{"formula": "gas-phase dissociative electron attachment e⁻ + LaEt2(OH) → LaEt2 + OH⁻", "xc": "r²SCAN-D4//ωB97X-D3(BJ)", "remark": "not checked against measurements", "0 K thermochemical limit for the reaction [eV]": 3.57}
{"formula": "In monomer at an A step (square microfacet) on Hf(0001)", "xc": "PBEsol", "remark": "the same calculation in r2SCAN+rVV10 missed its lab check on barriers", "migration barrier on the upper terrace, by hopping [eV]": 0.129, "energy barrier for hops parallel to the step, at its lower edge [eV]": 0.378, "step-down diffusion barrier via the hopping mechanism, relative to the upper-edge site [eV]": 0.796, "EES (hopping), descent saddle relative to terrace saddle [eV]": 0.753, "Eex for descent of the step (from the upper edge) [eV]": 0.482, "ESB for descent by exchange (descent transition state relative to terrace transition state) [eV]": 0.439}
{"formula": "gaseous SnF3Br", "case": "name: bromotrifluorotin", "xc": "G0W0@ωB97X-D3(BJ)//ωB97X-D3(BJ)", "remark": "not checked against measurements", "EB of occupied level 8 (numbered from the HOMO, degenerate levels grouped) [eV]": 36.6}
{"formula": "rhombohedral LaAlO3", "sg": "R-3c", "case": "Pd-for-La substitution", "xc": "r2SCAN", "Bader charge of the Pd atom in charge state +1 [e]": 1.35, "Bader charge of the Pd atom in charge state 0 [e]": 1.16, "Bader charge of the Pd atom in charge state -1 [e]": 0.96, "Bader charge of the Pd atom in charge state -2 [e]": 0.61, "Bader charge of the Pd atom in charge state -3 [e]": 0.11}
{"formula": "Ni2Al3", "sg": "P-3m1", "case": "dissolved Cd, rich limits set by the pure elements or spontaneous vacancies, ignoring other compounds", "xc": "RPBE on r²SCAN geometries", "remark": "the same calculation in r2SCAN missed its lab check; this route is in doubt", "activation energy for Ni-vacancy-mediated diffusion at equilibrium under Ni-rich conditions, referenced to the most stable site [eV]": 5.90, "Ni-rich equilibrium activation enthalpy of diffusion via V_Al, with its most stable site as the zero of energy [eV]": 2.43, "Al-rich equilibrium activation enthalpy of diffusion via V_Ni, with its most stable site as the zero of energy [eV]": 2.31, "activation energy for Al-vacancy-mediated diffusion at equilibrium under Al-rich conditions, referenced to the most stable site [eV]": 3.80}
{"formula": "w-InN", "case": "Fe interstitial defect, charge +2, 4 unpaired electrons, no free-carrier scattering, 1e20 defects/cm³", "xc": "r²SCAN + T-matrix and Boltzmann transport", "remark": "this method missed its lab check on dopants that give free carriers; the defect's scattering is probably a little low; leaves out scattering by the defect's spin or reorientation", "lattice thermal conductivity perpendicular to the c axis at 300 K [W/(m K)]": 51.5, "phonon thermal conductivity parallel to the c-axis at T = 300 K [W/(m K)]": 53.3}
{"formula": "amorphous In-Ga-Zn oxide (In:Ga:Zn = 1:3:6)", "case": "Ga atom (bonded to 4 O; 2.93 Å from the defect) at an O vacancy holding one H (charge +1; as H on metal; the missing O was bonded to 1 Ga and 3 Zn; nearest metals Zn at 1.8 Å, Zn at 1.8 Å, Zn at 2.7 Å, Zn at 2.9 Å and Ga at 2.9 Å)", "xc": "HSE06 on r²SCAN geometries", "remark": "such values missed their lab check; a learned potential made the glass; includes a lasting rearrangement of the glass", "⁷¹Ga NMR quadrupolar coupling parameter C_Q [MHz]": -16.8}
{"formula": "aqueous [Ta(C6H10NO4)(OH)2(H2O)] complex", "case": "pentagonal bipyramidal, singlet, ligand bound by 2 alcohol O, 1 amine N and 1 carboxyl O; ligand, in any protonation state: bicinate", "xc": "B3LYP-D4/C-PCM with 12 explicit outer waters", "H-bond count with outer waters (solute as acceptor)": 7}
{"formula": "4H-SiC", "sg": "P63mc", "case": "C on Si's site next to vanadium (V, which isn't a vacancy) on Si's site, 4H polytype, charge 0, spin 1/2, on the quasi-cubic site of Si and the quasi-cubic site of Si, about C1 symmetry, nucleus: C with 1 C at 1.62 Å, 2 Si at 1.93 to 1.94 Å and 1 V at 1.99 Å, 1.99 Å from the atom with the most spin", "xc": "DD-PBE0 on HSE06 geometries", "carbon-13 contact hyperfine coupling [MHz]": -18.8, "¹³C anisotropic hyperfine parameter b (A∥ = a + 2b) [MHz]": -0.99, "integrated spin magnetization in the atom's Voronoi volume [electrons]": -0.021}
{"formula": "alpha-Al2O3", "sg": "R-3c", "case": "pair made of an Y-for-Al substitution and a N-for-O substitution, charge 0, spin 1/2, about C1 symmetry, nucleus: Al with 5 O at 1.86 to 2.01 Å and 1 N at 1.99 Å, 1.99 Å from the atom with the most spin", "xc": "HSE06", "²⁷Al quadrupolar coupling constant [MHz]": -4.75, "electric field gradient asymmetry parameter": 0.48, "integrated spin magnetization in the atom's Voronoi volume [electrons]": 0.000, "local s-channel spin population (PAW-sphere projection) [electrons]": -0.002, "atomic p spin population ρp (PAW sphere) [electrons]": -0.002, "d-projected spin magnetization within the atom's PAW sphere [electrons]": 0.001}
{"formula": "interstitial Sn in amorphous SiOCN containing 11% H", "case": "charge +1, Fermi level at mid-gap, mean over cells' lowest sites", "xc": "HSE06 on r²SCAN geometries", "remark": "not checked against measurements; the glass is a bond-switching model", "incorporation energy relative to an isolated Sn atom [eV]": -0.75}
{"formula": "baddeleyite-type HfO2", "case": "pair made of a Cu interstitial defect and an In-for-Hf substitution, charge +1, spin 1/2, about C1 symmetry, nucleus: Cu with 4 O at 1.90 to 1.93 Å, 1 In at 2.51 Å and 1 Hf at 2.58 Å, part of the defect and with the most spin", "xc": "PBEsol on HSE06 geometries", "integrated spin magnetization in the atom's Voronoi volume [electrons]": 0.519}
{"formula": "WSe2", "case": "Se primary knock-on atom (PKA), 2H polytype, bonded to 3 W, 150-atom cell at 0 K, at r2SCAN+rVV10's lattice, kicked along [-1 0.04 0.96 0.42], 4° from pointing at a bonded neighbour, on a line that passes 0.2 Å from the W atom 2.5 Å ahead, one trajectory after a recoil of 35.7 eV", "xc": "r²SCAN molecular dynamics", "ΔE_pot at 6.09 fs (relative to the pristine crystal) [eV]": 3.94, "ΔE_pot at 8.71 fs (relative to the pristine crystal) [eV]": 10.24, "ΔE_pot at 13.78 fs (relative to the pristine crystal) [eV]": 25.88, "ΔE_pot at 20.2 fs (relative to the pristine crystal) [eV]": 12.35, "ΔE_pot at 27.22 fs (relative to the pristine crystal) [eV]": 5.02, "ΔE_pot at 42.18 fs (relative to the pristine crystal) [eV]": 9.32}
{"formula": "an extra Rh atom in amorphous GeSe", "case": "charge +1, mean over cells' lowest sites", "xc": "r2SCAN", "remark": "a learned potential made the glass", "net Bader charge of Rh [e]": -0.17, "total magnetisation [μB]": 0.0}
{"formula": "layered hexagonal (held flat) AlN with Mg on 8.33% of the cation sites and Hf on 8.33% of the cation sites", "case": "clamped to the wurtzite phase's (0001) plane at +3% biaxial strain, one quasi-random Al40Mg4Hf4N48 cell", "xc": "LDA", "remark": "the same calculation in HSE06 missed its lab check", "calculated Eg (counting any defect levels) [eV]": 1.96}
{"formula": "CH3CH2CH2CH3 adsorbed on Al/Cu-terminated η2-CuAl(001) (axes b < c < a)", "xc": "r²SCAN+rVV10//rev-vdW-DF2", "remark": "the same calculation in rev-vdW-DF2 missed its lab check", "adsorption energy (negative values indicate binding) [eV]": -0.41, "formation energy (reference species: CH4(g), H2(g)) [eV]": 1.81}
{"formula": "reaction AlH3(N(CH3)3)* → AlH3* + N(CH3)3* on Al/Rh-terminated RhAl(110) precovered with 15.8 Rh per nm²", "case": "1.01 nm² cell", "xc": "r²SCAN+rVV10//rev-vdW-DF2", "remark": "the same calculation in rev-vdW-DF2 missed its lab check on clean surfaces' barriers; only an estimate, as no saddle converged; the clean surface's value is doubtful", "ΔEa,app (covered − clean), with gas-phase reference states [eV]": 0.25}
{"formula": "a free-standing (-111) film of 6 cation layers cut from monoclinic (P21/c) Hf0.5Zr0.5O2", "case": "Hf and Zr in alternate planes, bare, doped with 1 N for O and 1 F for O per 44 Å² cell, dopants in the second cation layer", "xc": "one-shot HSE06 on r²SCAN+rVV10 orbitals and geometries", "remark": "not checked against measurements", "E_sol(N), HF and NH3 consumed, H2O released [eV per N]": 1.443}
{"formula": "reaction 1/2 [Cu(Me-amd)]2(g) → Cu(s) + CH3NCCH2(g) + HCN(g) + 3/2 H2(g)", "case": "Me-amd: N,N'-dimethylacetamidinate", "xc": "r²SCAN+rVV10//rev-vdW-DF2", "remark": "this method missed its lab check, putting depositions too far uphill", "ΔE_rxn (electronic) [eV]": 3.26, "reaction free energy ΔG(T = 200 °C, pi = 1 bar for each gas) [eV]": 0.59, "reaction free energy ΔG(T = 300 °C, pi = 1 bar for each gas) [eV]": 0.14, "reaction free energy ΔG(T = 400 °C, pi = 1 bar for each gas) [eV]": -0.32}
{"formula": "zincblende ZnSe", "case": "P-for-Se substitution, charge -1, no free-carrier scattering, 1e20 defects/cm³", "xc": "HSE06 (partly with r²SCAN force constants) + T-matrix and Boltzmann transport", "remark": "the same calculation in r2SCAN missed its lab check on dopants that give free carriers; the defect's scattering is probably a little low", "loss of lattice thermal conductivity (LTC) at 300 K [%]": 11, "additional thermal resistivity at 300 K [m K/kW]": 7.3}
{"formula": "Zn substituting for Al at the (211) twin boundary in θ-CuAl2", "case": "1.36 solute atoms per nm²", "xc": "PBEsol + Landauer transport", "remark": "the same calculation in r2SCAN missed its lab check on pure metals' clean boundaries; may include another fault beside the boundary; may not be converged", "change in specific resistance relative to the clean grain boundary [fΩ m²]": 0.037, "specific resistance (resistance × area) [fΩ m²]": 0.904, "average reflection probability R [%]": 47.1, "Landauer conductance per unit area [×10¹⁵ S/m²]": 0.5214}
{"formula": "[Co(C2H8N2)2(H2O)2]²⁺ + C2H8N2 = [Co(C2H8N2)3]²⁺ + 2 H2O (aqueous)", "case": "ligand, in any protonation state: ethylenediamine", "xc": "r²SCAN-D4/SMD//B3LYP-D4 with no outer waters", "remark": "the same calculation in ωB97M-V/SMD missed its lab check; the method's mean absolute error on like measurements is 10.1 log units", "log10 of the association constant at 25 °C": 8.3}
{"formula": "F-43m SiGe with [Be_Ge] = 1.5×10²¹ cm⁻³ (6.25% of Ge sites)", "case": "ordered alloy, periodic array of neutral dopants, at the undoped r2SCAN lattice, no spin-orbit coupling", "xc": "HSE06 on r²SCAN geometries", "remark": "not checked against measurements", "height of the L valley above the bottom of the conduction band in the pure host [eV]": 0.426, "change in L-valley energy upon doping, measured from the conduction band edge [eV]": 0.047}
{"formula": "cubic W", "sg": "Im-3m", "case": "randomly distributed substitutional Pd on W sites, 12.0 per 100 lattice sites", "xc": "PBEsol", "g(EF), electronic density of states per atom at the Fermi level [states/(eV atom)]": 0.64}
{"formula": "Si0.5Ge0.5(100) bearing OH at the Si end and H at the Ge end of each dimer, zigzagging along the dimer row", "case": "band of the Si-O stretch of OH bonded to Si (mixed with the bend of OH bonded to Si; motion of the slab's own bonds; the higher in wavenumber of 2 such; 3 modes per cell), 1.2 nm² cell", "xc": "r²SCAN+rVV10", "remark": "not checked against measurements; one random arrangement of the alloy", "infrared intensity I⊥ (per cell, field perpendicular to the surface plane) [km/mol]": 5.5}
{"formula": "uncovered (110) face of tantalum", "case": "C atom (in C5MoO5; bonded to O and Mo; one of 2 alike) of the adsorbed product of the step Mo(CO)6 → Mo(CO)5* + CO*, coverage 0.81 per nm²", "xc": "r²SCAN on r²SCAN+rVV10 geometries", "remark": "the product may have lower forms", "net Bader charge of the carbon atom in the ground state [e]": 0.89, "Bader charge on C in the core-hole state, including the charge of the hole [e]": 0.26, "gain in QTAIM electron population of the adsorbate due to the core hole (exaggerates the charge transfer)": 0.93, "peak-to-peak variation of the initial-state carbon 1s shift among like atoms [eV]": 0.14}
{"formula": "ceria (CeO2)", "case": "Gd-for-Ce substitution", "xc": "DD-RSH-CAM", "remark": "r2SCAN misplaces the host's 4f levels; this method missed its lab check", "(2+/3+) defect level above the top of the valence band [eV]": 0.84, "(2+/3+) defect level below the bottom of the conduction band [eV]": 4.30, "(1-/2+) defect level above the top of the valence band [eV]": 1.47, "(1-/2+) defect level below the bottom of the conduction band [eV]": 3.66}
{"formula": "amorphous InGaO_x (In/Ga = 1/1)", "case": "In atom (bonded to 5 O; 3.98 Å from the defect) at an O vacancy with one H 3.7 Å away (charge -1; as H on metal; the missing O was bonded to 1 In and 2 Ga; the metals nearest to the vacant site are In at 1.5 Å, In at 2.0 Å, In at 2.4 Å, In at 3.3 Å and Ga at 3.3 Å)", "xc": "r2SCAN", "remark": "such values missed their lab check, which had only other elements; a learned potential made the glass; it may ionize in a larger cell; metals trap two of the electrons, and in HSE06 such forms are almost never as stable as charge +1", "C_Q(¹¹⁵In) [MHz]": -203, "quadrupolar asymmetry parameter ηQ": 0.85}
{"formula": "the first intermediate in the aqueous cleavage of the Si-O bond of SiF2-O in the ring SiF2O(SiH2O)3 (a cluster model of SiO2) by H3PO4", "case": "3 further explicit waters, etchant at 1 mol/L, associative path; at this point: adduct", "xc": "ωB97M-V/SMD//B3LYP-D4", "Si-O WBO (bond to leaving group)": 0.70, "central Si atomic charge (IAO) [e]": 1.97, "IAO partial charge of the leaving oxygen atom [e]": -1.02}
{"formula": "a free-standing (001) film of 6 cation layers cut from polar orthorhombic (Pca21) Hf0.5Zr0.5O2", "case": "polar axis c, Hf and Zr in alternate planes, 1×2 cell, with 2 × (OH⁻ added on the positive face and H⁺ added on the negative face), doped with 1 Ca for Hf and 1 O vacancy per 53 Å² cell, dopants in the outermost cation layer at the polarization's positive face", "xc": "one-shot HSE06 on r²SCAN+rVV10 orbitals and geometries", "remark": "not checked against measurements; includes a lasting rearrangement of the host; sensitive to the arrangement of H; the k-mesh can miss a band edge", "ionisation potential at the positive polar surface [eV]": 8.03, "IP on the negative side of the polarization [eV]": 6.23, "χ (P⁺ surface) [eV]": 3.11, "electron affinity (negative polarization face) [eV]": 1.31, "calculated Eg (counting any surface states) [eV]": 4.92}
{"formula": "bare (010) surface of NiSi (space group Pnma, b < a and b < c)", "case": "Ta atom (in C8H24N4Ta; bonded to 4 N, and to 2 Ni of the surface) of reacted Ta(NMe2)5 (split into C8H24N4Ta (on Ni and Si) and C2H6N (on Ni and Si)), coverage 0.44 per nm²", "xc": "r²SCAN on r²SCAN+rVV10 geometries", "remark": "the thin slab distorts; the surface is metastable, as it has a lower form; other products may be lower", "net Bader charge of the tantalum atom in the ground state [e]": 2.22, "Bader charge on Ta in the core-hole state, including the charge of the hole [e]": 1.70, "gain in QTAIM electron population of the adsorbate due to the core hole (exaggerates the charge transfer)": 1.17}
{"formula": "orthorhombic CaAg2", "sg": "Imma", "case": "averaged over orientations, single crystal with fully diffuse surfaces", "xc": "RPBE + a Boltzmann size-effect model", "remark": "not checked against measurements; its bulk resistivity comes from a calculation that missed its lab check", "295 K resistivity of a 5 nm-thick film [μΩ cm]": 23.7, "295 K resistivity of a 10 nm-thick film [μΩ cm]": 16.6, "295 K resistivity of a 20 nm-thick film [μΩ cm]": 12.6, "295 K resistivity of a 50 nm-thick film [μΩ cm]": 10.0}